Calculations on the reaction CHCHCHCCH* → CHCHCCH* + CH* on Si-terminated hexagonal MoSi2(10-11) with harmonic transition-state theory on rev-vdW-DF2 (remark: this method missed its lab check on barriers) yield a log10 of the forward rate constant in s⁻¹ (200 °C) of -0.5, a log10 of the forward rate constant in s⁻¹ (300 °C) of 2.0, a log10 of the forward rate constant in s⁻¹ (400 °C) of 3.6 and a log10 of the backward rate constant in s⁻¹ (300 °C, per site at unit coverages) of 0.2.
Calculations on a silicon dangling bond back-bonded to three oxygen atoms near the interface of SiO<sub>2</sub> with Si<sub>0.75</sub>Ge<sub>0.25</sub>(001) coherently strained to Si (3.6 Å into the amorphous SiO2 from interface 2, total charge 0, reaction: Si-H + H′2 → Si-H′ + HH′) with RPBE + transition-state theory with a kT/h prefactor (remark: one path at one site in one model; the same calculation in HSE06 missed its lab check) yield a log10 of the zero-point-corrected forward rate per second (at 125 °C) of -14.6, a log10 of the zero-point-corrected forward rate per second (at 400 °C) of -3.1, a log10 of the zero-point-corrected reverse rate per second (at 125 °C) of -21.8 and a log10 of the zero-point-corrected reverse rate per second (at 400 °C) of -7.4.
Calculations on PO on Si-terminated C54-TiSi<sub>2</sub>(111) with RPBE//rev-vdW-DF2 (remark: the same calculation in rev-vdW-DF2 missed its lab check) yield a formation energy (against H2O(g), PH3(g) and H2(g)) of -0.27 eV.
With LC-ωPBE, we obtain for silicon dangling bond with two Si neighbors and one O neighbor, near the interface between Si(001) and HfO<sub>2</sub> (0.4 Å into the Si from interface 1, the upper (001) face of Si against HfO2, total charge 0, reaction: Si• + HF → Si-F + H) (remark: one path at one site in one model; the released atom ends up bonded, not free; an end point may not be fully relaxed; the path dips below its start; the reactants have a lower arrangement; not checked against measurements) a reaction energy (final less initial state) of -0.99 eV.
With r²SCAN, we obtain for ZrN (zirconium mononitride) (space group Fm-3m, #225) (under [100] uniaxial tensile stress) a Young's modulus (at small strain) of 496 GPa.
Calculations on interstitial H in loosely packed, low-density amorphous InGaZnO<sub>4</sub> (5.24 g/cm³) (q = +1, O–H group with O–Ga = 2.09, 2.10 Å, O–Zn = 2.15 Å, H···O = 2.16 Å to the next O) with r²SCAN (remark: a learned potential made the glass; this method's wavenumbers just missed their lab check) yield a harmonic O-H stretch wavenumber of 3666 cm-1, a O-H bond length of 0.968 Å and a Bader charge of H of 0.57 e.
Calculations on the 180° DW on (010) in o-ZrO<sub>2</sub> (Pca21) (with the tetragonal pattern reversed and the polar layers in register, which is locally Pbca, strained across the polar axis by +1.5% along a and 0% along b) with LDA on r2SCAN+rVV10 geometries (remark: not checked against measurements) yield a wall energy of -20.5 mJ/m² and a barrier for the whole wall to move one step (with oxygen staying in its cation tetrahedron) of 538.5 mJ/m².
Calculations on W/Cl/Si(100)-(2×1) (single W adatom, one Cl per dimer atom) with r2SCAN+rVV10 yield a distance to the nearest Si atom (at the easiest hop's saddle) of 2.26 Å, a height above the clean surface's outermost atom (at the easiest hop's saddle) of -2.09 Å and a magnitude of its Hirshfeld spin moment (at the easiest hop's saddle) of 0.00 μB.
With RPBE//rev-vdW-DF2, we obtain for Al(CH<sub>3</sub>)F* → AlF* + CH<sub>3</sub>* on Rh(111) (remark: this method puts whole depositions too far uphill) a reaction energy (each species adsorbed separately) of -0.04 eV.
With r2SCAN+rVV10, we obtain for the reaction HfI2* + F* + SiI4(g) → HfI3* + SiFI3(g) at a top Hf atom (originally bonded to 6 F) on (100) surface of HfF<sub>4</sub> (surface unit cell of 1.52 nm²) (remark: not checked against measurements; a state may be metastable) a reaction energy of the ligand's uptake of 0.43 eV.
Calculations on C<sub>2</sub>H<sub>4</sub>* → 2 CH<sub>2</sub>* on Ni(111) with rev-vdW-DF2 yield a C-C distance in the transition state (breaking bond) of 2.03 Å, a magnitude of the transition state's imaginary frequency (rigid slab) of 429 cm-1, a net Bader charge on the adsorbate in the transition state of -0.59 e and a zero-point correction to the forward barrier of -0.12 eV.
With harmonic transition-state theory on RPBE//rev-vdW-DF2, we obtain for Al–ligand bond scission on Al-terminated Al<sub>3</sub>Ti(110) (Al(N(CH<sub>3</sub>)<sub>2</sub>)(C<sub>2</sub>H<sub>5</sub>)<sub>2</sub>* → Al(C<sub>2</sub>H<sub>5</sub>)<sub>2</sub>* + N(CH<sub>3</sub>)<sub>2</sub>*) a log10 of the forward rate constant in s⁻¹ (200 °C) of 2.8, a log10 of the forward rate constant in s⁻¹ (300 °C) of 4.7, a log10 of the forward rate constant in s⁻¹ (400 °C) of 6.0, a log10 of the backward rate constant in s⁻¹ (300 °C, per site at unit coverages) of 2.3 and a log10 of the reaction probability per collision from the gas (300 °C) of -11.2.